spinel MnIn₂O₄, (001) biaxial strain, ε = +1.5% / r2SCAN / largest on-site spin moment 4.103 μ_B / elastic strain energy 3.327 meV atom⁻¹ / mean in-plane stress σ∥ (positive = tensile) 2.670 GPa
In2GaAl2P5 in Cm, -1% biaxial strain in the (010) plane / WC / average volume per atom 22.3 A^3/atom
1T-TaSe2 in P-3m1, -3% biaxial strain in the (0001) plane, other dimensions held / PBE+D3(BJ) / DOS within ~0.2 eV of EF 0.439 states/eV per atom / Fermi velocity averaged over the Fermi surface 6.607 10⁵ m/s / elastic strain energy 22.31 meV atom⁻¹ / mean in-plane stress σ∥ (positive = tensile) -6.152 GPa
PdAg3Sn4 in P2/m / PET-OMAD-S (machine-learned potential) / lowest optical phonon frequency at Γ (imaginary shown as negative) 29.24 cm⁻¹